Zr4Ag3Au5 (I4mm); MACE-MPA-0 (machine-learned potential); lowest Γ-point phonon frequency excluding acoustic modes (imaginary reported as negative): 28.86 1/cm
Rh6NiCu (C2/m); MACE-MPA-0 (machine-learned potential); lowest Γ-point phonon frequency excluding acoustic modes (imaginary reported as negative): 103.0 1/cm
V3WC4 (P4/mmm); GFN1-xTB (tight binding); lowest Γ-point phonon frequency excluding acoustic modes (imaginary reported as negative): 104.6 1/cm
ordered Cd0.5Hg0.5S0.5Se0.5 (P3m1); PET-OMat-S (machine-learned potential); lowest Γ-point phonon frequency excluding acoustic modes (imaginary reported as negative): 28.39 1/cm
C6H8N2O4S (P2_1/m); SevenNet-0+D3(BJ) (machine-learned potential); lowest Γ-point phonon frequency excluding acoustic modes (imaginary reported as negative): -28.14 1/cm
Sr2CdAsSb (Cmc21); PET-OMat-S (machine-learned potential); lowest Γ-point phonon frequency excluding acoustic modes (imaginary reported as negative): 49.47 1/cm
BaFeRhO6 (P312); MACE-MPA-0 (machine-learned potential); lowest Γ-point phonon frequency excluding acoustic modes (imaginary reported as negative): 84.10 1/cm
C16H6F4N2O2 (P21/c), at 2 GPa; HSE06+D3(BJ); lowest Γ-point phonon frequency excluding acoustic modes (imaginary reported as negative): 48.71 1/cm
Ni2AgCu6Sn3 (Imm2); SevenNet-0 (machine-learned potential); lowest Γ-point phonon frequency excluding acoustic modes (imaginary reported as negative): 44.10 1/cm
PtRh3Al (Imm2); r²SCAN; lowest Γ-point phonon frequency excluding acoustic modes (imaginary reported as negative): 90.28 1/cm
Co3Cu2 (R-3m); MACE-MPA-0 (machine-learned potential); lowest Γ-point phonon frequency excluding acoustic modes (imaginary reported as negative): 74.48 1/cm
Fe5Pt4Mn (Pmmm); MACE-MPA-0 (machine-learned potential); lowest Γ-point phonon frequency excluding acoustic modes (imaginary reported as negative): 42.57 1/cm
MnCo2Pt5Ni2 (P2/m); r²SCAN; lowest Γ-point phonon frequency excluding acoustic modes (imaginary reported as negative): -93.32 1/cm
α′-Ag3In (Pm-3m); r²SCAN; lowest Γ-point phonon frequency excluding acoustic modes (imaginary reported as negative): 89.47 1/cm
NbWMn2 (Fm-3m); GGA-PBEsol; lowest Γ-point phonon frequency excluding acoustic modes (imaginary reported as negative): 167.9 1/cm
VPt4Ge3 (I4/mmm); PET-OMat-S (machine-learned potential); lowest Γ-point phonon frequency excluding acoustic modes (imaginary reported as negative): -62.91 1/cm